DFT results

## rhombohedral aluminum carbide (11-20) surface, 8.3 Å thick film
HSE06 hybrid DFT results
calculated minimum direct energy gap: 1.916 eV

## Fe2SSe (space group P4mm), sheet, 5 layers
DFT-LDA results
remark: doubtful
work function Φ: 5.05 eV